Calculated properties

## Ti3CrAl2 (Cmmm, orthorhombic)
r²SCAN results
cell volume per atom: 15 Å3/atom

## K3P (P63/mmc)
perturbation theory (r2SCAN) results
electronic contribution to the dielectric constant as entered in AMSET: 5.8